Calculated properties

| Formula | Space group | Case | Theory | Result |
|---|---|---|---|---|
| Pd2BaTe2 | I4/mmm | wavelength: 633, thickness: 10 | DFT-PBE | b* (yellowness/blueness) -3; chroma √(a*² + b*²) 3; solar absorptivity of a planar surface 53 %; luminous transmittance T_lum at a film thickness of 10 nm 46 %; energy width of the hyperbolic regime 0.33 eV |
| RhIrO4 | P21/c | wavelength: 633, thickness: 200 | DFT-PBEsol | b* (yellowness/blueness) -9; chroma √(a*² + b*²) 9; solar absorptivity of a planar surface 61 %; daylight transmittance at a film thickness of 200 nm 1 %; energy width of the hyperbolic regime 0.00 eV; ΔR between polarizations at 633 nm 6 points |
| Ni2BaSb2 | I4/mmm | wavelength: 633, thickness: 10 | DFT-PBEsol | b* (yellowness/blueness) 4; chroma √(a*² + b*²) 10; solar absorptivity of a planar surface 49 %; daylight transmittance at a film thickness of 10 nm 45 %; energy width of the hyperbolic regime 0.00 eV; ΔR between polarizations at 633 nm 14 points |
| TaW2Te6 | Cm | wavelength: 633, thickness: 10 | DFT (r2SCAN) | b* (yellowness/blueness) 3; chroma √(a*² + b*²) 5; solar absorptivity of a planar surface 62 %; daylight transmittance at a film thickness of 10 nm 28 %; energy width of the hyperbolic regime 0.27 eV; ΔR between polarizations at 633 nm 5 points |
| Al6SrSi4 | R-3c | wavelength: 350, thickness: 10 | DFT-PBEsol | b* (yellowness/blueness) 1; chroma √(a*² + b*²) 1; solar absorptivity of a planar surface 18 %; daylight transmittance at a film thickness of 10 nm 10 %; energy width of the hyperbolic regime 0.00 eV; ΔR between polarizations at 350 nm 1 points |
| LuPt | Pm-3m | wavelength: 633, thickness: 10 | DFT-PBEsol | b* (yellowness/blueness) 20; chroma √(a*² + b*²) 20; solar absorptivity of a planar surface 35 %; daylight transmittance at a film thickness of 10 nm 49 %; energy width of the hyperbolic regime 0.00 eV; ΔR between polarizations at 633 nm 0 points |
| InPt2Mg | Fm-3m | wavelength: 633, thickness: 10 | DFT-PBEsol | b* (yellowness/blueness) -2; chroma √(a*² + b*²) 5; solar absorptivity of a planar surface 30 %; daylight transmittance at a film thickness of 10 nm 38 %; energy width of the hyperbolic regime 0.00 eV; ΔR between polarizations at 633 nm 0 points |
| Sc2PtAg | Fm-3m | wavelength: 633, thickness: 10 | DFT-PBEsol | b* (yellowness/blueness) 12; chroma √(a*² + b*²) 16; solar absorptivity of a planar surface 42 %; daylight transmittance at a film thickness of 10 nm 57 %; energy width of the hyperbolic regime 0.00 eV; ΔR between polarizations at 633 nm 0 points |
| Y3C3SCl | C2/m | wavelength: 633, thickness: 10 | r2SCAN+rVV10 | b* (yellowness/blueness) 3; chroma √(a*² + b*²) 4; solar absorptivity of a planar surface 47 %; daylight transmittance at a film thickness of 10 nm 81 %; energy width of the hyperbolic regime 1.59 eV; ΔR between polarizations at 633 nm 72 points |
| dicalcium nitride | R-3m | wavelength: 633, thickness: 200 | DFT-PBEsol | b* (yellowness/blueness) -5; chroma √(a*² + b*²) 5; solar absorptivity of a planar surface 68 %; daylight transmittance at a film thickness of 200 nm 2 %; energy width of the hyperbolic regime 0.85 eV; ΔR between polarizations at 633 nm 19 points |
| Al2AuMg3 | Pmma | wavelength: 250, thickness: 10 | DFT-PBEsol | b* (yellowness/blueness) 1; chroma √(a*² + b*²) 1; solar absorptivity of a planar surface 16 %; daylight transmittance at a film thickness of 10 nm 18 %; energy width of the hyperbolic regime 0.00 eV; ΔR between polarizations at 250 nm 3 points |
| Nb9C8 | P-31m | wavelength: 633, thickness: 10 | DFT-PBEsol | b* (yellowness/blueness) 10; chroma √(a*² + b*²) 10; solar absorptivity of a planar surface 38 %; daylight transmittance at a film thickness of 10 nm 26 %; energy width of the hyperbolic regime 0.00 eV; ΔR between polarizations at 633 nm 2 points |
| Be5Pd | F-43m | wavelength: 633, thickness: 10 | DFT (r2SCAN) | b* (yellowness/blueness) 11; chroma √(a*² + b*²) 11; solar absorptivity of a planar surface 51 %; daylight transmittance at a film thickness of 10 nm 24 %; energy width of the hyperbolic regime 0.00 eV; ΔR between polarizations at 633 nm 0 points |
| CaCu3Zn2 | Cmmm | wavelength: 800, thickness: 10 | DFT-PBEsol | b* (yellowness/blueness) 20; chroma √(a*² + b*²) 20; solar absorptivity of a planar surface 21 %; daylight transmittance at a film thickness of 10 nm 50 %; energy width of the hyperbolic regime 0.00 eV; ΔR between polarizations at 800 nm 10 points |
| B2 YRh | Pm-3m | wavelength: 1550, thickness: 10 | DFT (r2SCAN) | b* (yellowness/blueness) 15; chroma √(a*² + b*²) 17; solar absorptivity of a planar surface 40 %; daylight transmittance at a film thickness of 10 nm 48 %; energy width of the hyperbolic regime 0.00 eV; ΔR between polarizations at 1550 nm 0 points |
| Ir3Lu2Li7 | P4/mmm | wavelength: 633, thickness: 10 | DFT-PBEsol | b* (yellowness/blueness) 10; chroma √(a*² + b*²) 11; solar absorptivity of a planar surface 34 %; daylight transmittance at a film thickness of 10 nm 44 %; energy width of the hyperbolic regime 0.00 eV; ΔR between polarizations at 633 nm 1 points |
| Au4GaSn3Sb | R3m | wavelength: 633, thickness: 10 | DFT-PBEsol | b* (yellowness/blueness) 3; chroma √(a*² + b*²) 3; solar absorptivity of a planar surface 21 %; daylight transmittance at a film thickness of 10 nm 18 %; energy width of the hyperbolic regime 0.00 eV; ΔR between polarizations at 633 nm 1 points |
| CaCu3Ga2 | Cmmm | wavelength: 555, thickness: 10 | DFT-PBEsol | b* (yellowness/blueness) 10; chroma √(a*² + b*²) 10; solar absorptivity of a planar surface 30 %; daylight transmittance at a film thickness of 10 nm 35 %; energy width of the hyperbolic regime 0.00 eV; ΔR between polarizations at 555 nm 3 points |
| Ni2KAs2 | I4/mmm | wavelength: 633, thickness: 10 | DFT-PBEsol | b* (yellowness/blueness) 10; chroma √(a*² + b*²) 15; solar absorptivity of a planar surface 49 %; daylight transmittance at a film thickness of 10 nm 50 %; energy width of the hyperbolic regime 0.00 eV; ΔR between polarizations at 633 nm 21 points |
| NiSiTe | F-43m | wavelength: 633, thickness: 10 | DFT-PBEsol | b* (yellowness/blueness) 11; chroma √(a*² + b*²) 11; solar absorptivity of a planar surface 35 %; daylight transmittance at a film thickness of 10 nm 16 %; energy width of the hyperbolic regime 0.00 eV; ΔR between polarizations at 633 nm 0 points |
| Y3AsS2 | P-3m1 | wavelength: 633, thickness: 200 | DFT-PBEsol | b* (yellowness/blueness) -6; chroma √(a*² + b*²) 6; solar absorptivity of a planar surface 46 %; daylight transmittance at a film thickness of 200 nm 1 %; energy width of the hyperbolic regime 0.00 eV; ΔR between polarizations at 633 nm 5 points |
| HfZr2N3 | I4/mmm | wavelength: 633, thickness: 10 | DFT (r2SCAN) | b* (yellowness/blueness) 7; chroma √(a*² + b*²) 7; solar absorptivity of a planar surface 15 %; luminous transmittance T_lum at a film thickness of 10 nm 54 %; energy width of the hyperbolic regime 0.14 eV |
| KTcO3 | Pm-3m | wavelength: 633, thickness: 20 | DFT-PBEsol | b* (yellowness/blueness) -21; chroma √(a*² + b*²) 68; solar absorptivity of a planar surface 36 %; luminous transmittance T_lum at a film thickness of 20 nm 86 %; energy width of the hyperbolic regime 0.00 eV |
| Na3Be4As4 | P-6m2 | wavelength: 1550, thickness: 10 | DFT-PBE | b* (yellowness/blueness) -8; chroma √(a*² + b*²) 11; solar absorptivity of a planar surface 68 %; daylight transmittance at a film thickness of 10 nm 64 %; energy width of the hyperbolic regime 0.00 eV; ΔR between polarizations at 1550 nm 5 points |